Computed values

Crystal  Space group  Theory  Electron mass (along b) [m_e]  Electron mass (at 9° from [10−1]) [m_e]  Electron mass (at 15° from [101]) [m_e]
YNpCl$_{6}$  C2  r²SCAN+rVV10  17  21  47